Simulation summary

When a Co-on-Ni substitution in orthorhombic Ru$_{3}$NiAl$_{4}$ [Pmmm] (with 25% cobalt) is calculated with HLE17, the density of states within about 0.4 eV of the Fermi energy is 0.517 states/eV per atom. We ran HSE on a neutral Ta-site vacancy in cubic TaRu$_{3}$B [Pm-3m] (35-atom simulation cell) and found that its density of states within about 0.4 eV of the Fermi energy is 0.289 states/eV per atom. We ran r²SCAN on monoclinic Fe$_{4}$Co$_{3}$Ni$_{3}$ [Pm] and found that its density of states within about 0.4 eV of the Fermi energy is 0.808 states/eV per atom, its spin polarization around the Fermi energy is -68.01 % and its maximum spin magnetic moment on a single atom is 2.958 Bohr magnetons. When a neutral Cu-on-Pt antisite defect in tetragonal Pt$_{2}$CuGa [P4/mmm] (32-atom simulation cell) is calculated with r²SCAN+SOC, the density of states within about 0.4 eV of the Fermi energy is 0.220 states/eV per atom.